{"compound": "AlB₂", "space_group": "P6/mmm", "system": "(101̄0) plane strained biaxially by +1.5%", "method": "rSCAN", "theoretical band gap [eV]": 0.00}